Computed values

r2SCAN meta-GGA run on Ag2Al2SSe3 (space group C2) finished: m_e* = 0.19 m0
PBEsol+D3(BJ) run on Sn3S4Se2 (space group C2/m) (remark: doubtful) finished: m_e* = 0.38 m0
r2SCAN+D3(BJ) run on In2Ga4Te3SSe2 (space group Cm) finished: m_e* = 0.30 m0
BLYP run on ordered Mg0.8Zn0.2S0.6Se0.4 (space group Cm) finished: m_e* = 0.22 m0
DFT (PBEsol) run on Al4NP2As (space group Pmm2) (remark: doubtful) finished: m_e* = 0.21 m0
DFT (PBEsol) run on ordered AgZnAl0.5Ga0.5Te3 (space group P1) (remark: doubtful: the gap is so narrow that the bands may be inverted) finished: m_e* = 0.07 m0
r2SCAN meta-GGA run on magnesium scandium niobium oxide (Mg2ScNbO6) (space group C2/m) (remark: doubtful) finished: m_e* = 0.94 m0
MVS run on TiSi2C3 (space group I-4m2) finished: m_e* = 0.31 m0